DFT results

With DFT (r2SCAN), we obtain for an adatom of rhodium on the CsCl-type RhAl(110) surface terminated by both Al and Rh atoms (ideal cut) (remark: not checked against measurements; uses lower magnetic states in which it wasn't relaxed) a ν_0 along [001] from the Vineyard formula of 7.0 THz and an unstable-mode frequency at the saddle point, [001] hop (magnitude) of 1.9 THz. With DFT (r2SCAN), we obtain for the Si adatom on Si/Ti-terminated C54 TiSi2(100) (ideal cut, with a the shortest axis and c the longest) (remark: not checked against measurements; a lower path may exist; this ideal face wouldn't be stable in equilibrium; the path runs obliquely to this direction) an attempt frequency ν_0 (Vineyard) across [0-11] of 33 THz and a size of the imaginary frequency along the reaction coordinate at the transition state, jump across [0-11] of 1.9 THz. Calculations on the Rh adatom on the Rh/Si-terminated (010) surface of MnP-type RhSi (ideal cut) with DFT (r2SCAN) (remark: not checked against measurements; a lower path may exist) yield an attempt frequency ν_0 (Vineyard) across [100] of 59 THz and a size of the imaginary frequency along the reaction coordinate at the transition state, jump across [100] of 2.8 THz. Calculations on the Ru vacancy on the Ru/Si-terminated (110) surface of CsCl-type RuSi (ideal cut) with DFT (r2SCAN) (remark: not checked against measurements) yield an attempt frequency ν_0 (Vineyard) across [001] of 110 THz and a size of the imaginary frequency along the reaction coordinate at the transition state, jump across [001] of 2.1 THz. With DFT (r2SCAN), we obtain for W adatom on W(321) (bcc) (ideal cut) (remark: not checked against measurements) a ν_0 along [-111] from the Vineyard formula of 5.8 THz and an unstable-mode frequency at the saddle point, [-111] hop (magnitude) of 2.4 THz. With DFT (r2SCAN), we obtain for an adatom of nickel on the CsCl-type NiAl(110) surface terminated by both Al and Ni atoms (ideal cut) (remark: not checked against measurements; uses lower magnetic states in which it wasn't relaxed) an attempt frequency ν_0 (Vineyard) across [001] of 8.3 THz and a size of the imaginary frequency along the reaction coordinate at the transition state, jump across [001] of 2.6 THz. With DFT (r2SCAN), we obtain for a vacant Si site on the Si-terminated (130) facet of ZrSi2 in the C49 structure (ideal cut, lowest-energy termination) (remark: not checked against measurements; this ideal face wouldn't be stable in equilibrium) a ν_0 along [001] from the Vineyard formula of 3.3 THz and an unstable-mode frequency at the saddle point, [001] hop (magnitude) of 2.4 THz. Calculations on the Os vacancy on the Os/Si-terminated (110) surface of CsCl-type OsSi (ideal cut) with DFT (r2SCAN) (remark: not checked against measurements; uses lower magnetic states in which it wasn't relaxed; this ideal face wouldn't be stable in equilibrium) yield a ν_0 along [001] from the Vineyard formula of 1.1 THz and an unstable-mode frequency at the saddle point, [001] hop (magnitude) of 1.6 THz. Calculations on the Ni vacancy on Al/Ni-terminated D513 Ni2Al3(11-20) (ideal cut) with DFT (r2SCAN) (remark: not checked against measurements; a lower path may exist; this ideal face wouldn't be stable in equilibrium) yield a ν_0 along [001] from the Vineyard formula of 130 THz and an unstable-mode frequency at the saddle point, [001] hop (magnitude) of 3.2 THz. Calculations on Al–vacancy pair on the Mo sublattice in Al8Mo3 (C2/m, monoclinic) (cell with β = 101°) with DFT (r2SCAN) (remark: not checked against measurements; a lower path may exist; uses lower magnetic states in which it wasn't relaxed; the path runs obliquely to this direction; an unusually large prefactor, for which the harmonic approximation is untested) yield an effective attempt frequency from the Vineyard formula, c direction of 13000 THz. With DFT (r2SCAN), we obtain for the Cu adatom on fcc Cu(111) (ideal cut) (remark: not checked against measurements) a Vineyard attempt frequency ν* of 1.6 THz and a magnitude of the imaginary frequency along the reaction coordinate at the barrier top of 1.2 THz. Calculations on the Al adatom on Al-terminated CsCl-type OsAl(100) (ideal cut, lowest-energy termination) with DFT (r2SCAN) (remark: not checked against measurements; uses lower magnetic states in which it wasn't relaxed) yield a Vineyard attempt frequency ν* of 0.70 THz and a magnitude of the imaginary frequency along the reaction coordinate at the barrier top of 1.5 THz.